| crystal | symmetry | functional | remark | result |
|---|---|---|---|---|
| cubic sodium bromide (100) deposited on L-Mg2NF(001) | - | r2SCAN+rVV10 | - | work of separation 0.633 J/m²; shortest distance across 2.60 Å; interface dipole 0.0412 eV |
| titanium dioxide (100) (P42/mnm) on a monoclinic gallium oxide (100) substrate | - | r2SCAN+rVV10 with HSE06 band edges | - | valence offset (film less substrate) 0.264 eV; conduction offset (film less substrate) -0.529 eV |
| hexagonal Be3Ir2Ca | P6/mmm, hexagonal | PBEsol | - | energy of formation -0.37 eV/atom |
| monoclinic Ni3Sn4(001) deposited on β-FeSi2(110) | - | r2SCAN+rVV10 | this method failed a lab check: work of separation | work of separation 2.21 J/m² |
| copper(001) deposited on orthorhombic perovskite-type lanthanum indate (001) | - | r2SCAN+rVV10 | - | spacing 1.59 Å |
| α-Pt2Si(101) deposited on tetragonal zirconia(001) | - | r2SCAN+rVV10 | this method failed a lab check: work of separation | work of separation 0.843 J/m² |
| cubic copper(I) iodide (100) on a tetragonal strontium disulfide (001) substrate, fit 2 | - | r2SCAN+rVV10 with HSE06 band edges | - | valence offset (film less substrate) -0.0416 eV; conduction offset (film less substrate) 0.138 eV |
| hexagonal titanium(0001) on top of orthorhombic Li2PdO2(011) | - | r2SCAN+rVV10 with HSE06 band edges | this method failed a lab check: a barrier's change between two metals on one substrate | electron barrier 0.830 eV; hole barrier 2.42 eV |
| Fm-3m SrF2(111) on P2/c ScTaO4(010) | - | r2SCAN+rVV10 with HSE06 band edges | - | valence offset (film less substrate) -2.22 eV; conduction offset (film less substrate) 1.06 eV |
| 1T'-MoTe2(001) deposited on orthorhombic AlGaN2(100) [wurtzite (11-20)], fit 3 | - | r2SCAN+rVV10 | this method failed a lab check: work of separation | work of separation 0.364 J/m² |
| rutile iridium oxide (110) deposited on CaFe2O4-type strontium indate (001) | - | r2SCAN+rVV10 | - | shortest distance across 1.90 Å; interface dipole 1.68 eV |
| Fm-3m KF(100) on I-42d ZnCN2(110) | - | r2SCAN+rVV10 | - | work of separation 0.328 J/m²; shortest distance across 1.97 Å; interface dipole -0.893 eV |